Computed values

a (11-20)-oriented trigonal PdMnTe2 surface [#164] (6.2 Å thin film) was studied in DFT-PBEsol, where its average nearest-neighbor distance equals 2.642 Å, its film thickness (nucleus to nucleus) equals 4.213 Å and its shortest nearest-neighbor distance equals 2.627 Å. a (0 0 1)-oriented tetragonal ThGeO4 surface [#88] (8.6 Å thin film) was studied in DFT-r2SCAN, where its average nearest-neighbor distance equals 1.862 Å, its film thickness (nucleus to nucleus) equals 7.459 Å and its shortest nearest-neighbor distance equals 1.752 Å. Within DFT-PBEsol, a (1 1 0)-oriented pyrite IrO2 surface (3.4 Å thin film) is found to have an average nearest-neighbor distance of 1.882 Å, a film thickness (nucleus to nucleus) of 3.132 Å and a shortest nearest-neighbor distance of 1.861 Å. Within DFT-PBEsol, the (010) surface of Cu2ClBr [Pmc21] (6.6 Å film) is found to have an average nearest-neighbor distance of 2.273 Å, a film thickness (nucleus to nucleus) of 4.499 Å and a shortest nearest-neighbor distance of 2.227 Å. Within DFT-PBE, a (0 0 1)-oriented orthorhombic Sn2CuAu surface [#58] (8.7 Å thin film) is found to have an average nearest-neighbor distance of 2.710 Å, a film thickness (nucleus to nucleus) of 6.661 Å and a shortest nearest-neighbor distance of 2.665 Å. a (11-20)-oriented rhombohedral Li2ClI surface [#166] (6.0 Å thin film) was studied in DFT-PBE, where its average nearest-neighbor distance equals 2.584 Å, its film thickness (nucleus to nucleus) equals 4.440 Å and its shortest nearest-neighbor distance equals 2.417 Å. The (100) surface of In3P2Sb [I-4m2] (6.5 Å film) was studied in DFT-PBEsol, where its average nearest-neighbor distance equals 2.589 Å, its film thickness (nucleus to nucleus) equals 5.167 Å and its shortest nearest-neighbor distance equals 2.538 Å. An atomically thin sheet of trigonal ZrHf3S8 [#164] (N = 2 layers) was studied in PBE+D3(BJ), where its average nearest-neighbor distance equals 2.540 Å, its thickness between the outermost atoms equals 8.684 Å and its avg. interlayer spacing equals 5.774 Å.